First-principles data

When Ga substituting for As (8-fold site) in TaAs2 (C2/m) (1 in 32) is calculated with r²SCAN, the lattice parameter a is 9.371 angstrom, the b is 3.412 angstrom, the c-axis lattice parameter is 7.814 angstrom, the average nearest-neighbor distance at the 8-coordinate dopant site is 2.912 angstrom and the volume change per atom is -0.053 %.
When Zn substituting for Cu in Cu2GeS3 (Imm2) (1 in 10) is calculated with r²SCAN, the lattice parameter a is 3.852 angstrom, the b is 11.10 angstrom, the c-axis lattice parameter is 5.209 angstrom, the average nearest-neighbor distance at the 4-coordinate dopant site is 2.342 angstrom and the volume change per atom is 1.387 %.
When a palladium dopant on a rhodium site in Fe5RhPt2 (I4/mmm) (1 of 4 replaced) is calculated with GGA-PBEsol, the lattice parameter a is 5.271 angstrom, the c-axis lattice parameter is 7.346 angstrom, the average nearest-neighbor distance at the 12-coordinate dopant site is 2.636 angstrom and the volume change per atom is 0.444 %.
When a titanium dopant on a gallium site (site 2 of 2) in CaGa4O7 (C2/c) (1 of 8 replaced) is calculated with r²SCAN, the lattice parameter a is 13.18 angstrom, the b is 9.138 angstrom, the c-axis lattice parameter is 5.671 angstrom, the average nearest-neighbor distance at the 4-coordinate dopant site is 1.906 angstrom and the volume change per atom is 1.538 %.
We ran r²SCAN on a tantalum dopant on a zirconium site in ZrIr2 (I4_1/amd) (1 of 8 replaced) and found that its lattice parameter a is 3.946 angstrom, its c-axis lattice parameter is 24.76 angstrom, its average nearest-neighbor distance at the 12-coordinate dopant site is 2.839 angstrom and its volume change per atom is -0.787 %.
When a magnesium dopant on a zinc site in Ag3Zn2Al6 (R-3m) (1 of 8 replaced) is calculated with r²SCAN, the lattice parameter a is 2.892 angstrom, the c-axis lattice parameter is 73.69 angstrom, the average nearest-neighbor distance at the 12-coordinate dopant site is 2.867 angstrom and the volume change per atom is 0.816 %.
We ran r²SCAN on a silver dopant on a tantalum site in nickel tantalate (NiTa2O6) (P4_2/mnm) (12.5% Ag doping) and found that its lattice parameter a is 4.714 angstrom, its c-axis lattice parameter is 9.073 angstrom, its average nearest-neighbor distance at the 6-coordinate dopant site is 2.080 angstrom and its volume change per atom is -0.708 %.
We ran r²SCAN on La substituting for Ba in Ba2TiRuO6 (Cmmm) (1 in 6) and found that its lattice parameter a is 7.971 angstrom, its b is 7.971 angstrom, its c-axis lattice parameter is 3.991 angstrom, its average nearest-neighbor distance at the 12-coordinate dopant site is 2.741 angstrom and its volume change per atom is -0.853 %.
When Ga4AlN2As3 (R3m) is calculated with r²SCAN, the lattice parameter a is 3.671 angstrom and the c-axis lattice parameter is 45.49 angstrom.
When SrAuZn2Ga (I4mm) is calculated with r²SCAN, the lattice parameter a is 4.406 angstrom and the c-axis lattice parameter is 10.67 angstrom.
We ran r²SCAN on a silicon dopant on a gallium site in GaAl2AsSb2 (I-4m2) (1 of 5 replaced) and found that its lattice parameter a is 4.243 angstrom, its c-axis lattice parameter is 17.97 angstrom, its average nearest-neighbor distance at the 4-coordinate dopant site is 2.617 angstrom and its volume change per atom is 0.058 %.
We ran r²SCAN on a sulfur dopant on a nitrogen site (next to 6 Y) in YLuN2 (P-3m1) (5.56% S doping) and found that its lattice parameter a is 3.435 angstrom, its c-axis lattice parameter is 16.85 angstrom, its average nearest-neighbor distance at the 6-coordinate dopant site is 2.616 angstrom and its volume change per atom is 2.228 %.